First-principles data

compound, case, method, result
transition state of the gas-phase protolysis Ru(C2H5)Cp(CO)2 + HBr → RuCpBr(CO)2 + C2H6, step 2 of the 2-step singlet mechanism, ωB97X-D3(BJ), unsigned imaginary frequency νi 79 cm-1; length of the additional Ru-H bond between the two reactants 1.98 Å; Mayer bond order for the additional inter-reactant Ru-H bond 0.16; length of the additional C-Br bond between the two reactants 2.68 Å; Mayer bond order for the additional inter-reactant C-Br bond 0.22; sum of Hirshfeld atomic charges Σq over the fragment from reactant 1 0.49 e
"third transition state in the aqueous cleavage of the In-O bond of In(OH)2(H2O)-OSn(OH)3 (a cluster model of an oxide of In, Ga, Zn or Sn, such as IGZO or ITO) by HF2⁻", "3 further explicit waters, etchant at 1 mol/L, a path on which the metal first binds the new group; at this point: In-O breaks", B3LYP-D4/C-PCM, imag. freq. (abs. value) 72 cm-1